Computed values

HfSi on InAs(001) by r2SCAN with HSE06 band edges (remark: this method failed a lab check: a barrier's change between two contacts on one III–V crystal; this method failed a lab check: a barrier's change between two nitrides or other such compounds on Si or Ge) → Φ_Bn -0.40 eV, Φ_Bp 0.65 eV
cubic ErSb(100) contact on cubic RbGeI₃(110) by r2SCAN+rVV10 with HSE06 band edges (remark: this method failed a lab check: a barrier's change between two metals on one substrate; 4f levels left out) → Φ_Bn -0.01 eV, Φ_Bp 0.37 eV
MgPd/AlN(0001) Schottky contact by r2SCAN with HSE06 band edges (remark: this method failed its lab check) → Φ_Bn 2.34 eV, Φ_Bp 3.27 eV
Pd₃Sn/ZnSe(001) Schottky contact by r2SCAN with HSE06 band edges (remark: this method failed its lab check) → Φ_Bn 1.14 eV, Φ_Bp 1.15 eV
Pt2Sn3 on Ge(110) by r2SCAN with HSE06 band edges (remark: this method failed its lab check) → Φ_Bn 0.66 eV, Φ_Bp 0.00 eV
Ni₅Ga₃/GaN(0001̄) Schottky contact by r2SCAN with HSE06 band edges (remark: this method failed its lab check) → Φ_Bn 1.28 eV, Φ_Bp 1.88 eV
Cr(110) in contact with rhombohedral perovskite-structured LaAlO₃(101̄4) by r2SCAN+rVV10 with HSE06 band edges → Φ_Bn 1.05 eV
tetragonal FeNi(001) contact on tetragonal SrWO₄(001) by r2SCAN+rVV10 with HSE06 band edges (remark: this method failed a lab check: a barrier's change between two metals on one substrate) → Φ_Bn 1.66 eV, Φ_Bp 4.29 eV
W(111)/monolayer MoTe₂ by r2SCAN+rVV10 with HSE06 band edges (remark: this method failed a lab check: a barrier's change between two contacts, against spectra) → Φ_Bn 0.605 eV, Φ_Bp 0.771 eV
P6/mmm YSi2(10-11) on P63mc ZnO(11-20) by r2SCAN+rVV10 with HSE06 band edges (remark: this method failed a lab check: a barrier's change between two metals on one substrate) → Φ_Bn -0.09 eV, Φ_Bp 2.61 eV
β′-NbRu(101) contact on PbFCl-type LaSF(001) by r2SCAN+rVV10 with HSE06 band edges (remark: this method failed a lab check: a barrier's change between two metals on one substrate) → Φ_Bn -0.25 eV, Φ_Bp 2.61 eV
VIr₃/H-terminated diamond(110) Schottky contact by r2SCAN with HSE06 band edges (remark: this method failed its lab check) → Φ_Bn 4.84 eV, Φ_Bp 0.46 eV
Fd-3m TiW(100) [bcc (100)] on Pnma Ca2Sn(100) by r2SCAN+rVV10 with HSE06 band edges (remark: this method failed a lab check: a barrier's change between two metals on one substrate) → Φ_Bn 0.02 eV, Φ_Bp 0.36 eV
P-62m Pd2Si(0001) on P63/mmc MoSe2(0001) by r2SCAN+rVV10 with HSE06 band edges (remark: this method failed a lab check: a barrier's change between two metals on one substrate) → Φ_Bn 0.49 eV, Φ_Bp 0.92 eV
BaGe on GaAs(110) by r2SCAN with HSE06 band edges (remark: this method failed its lab check) → Φ_Bn 0.64 eV, Φ_Bp 0.58 eV
Y₃Si₅/Si(110) Schottky contact by r2SCAN with HSE06 band edges (remark: this method failed its lab check) → Φ_Bn 0.42 eV, Φ_Bp 0.70 eV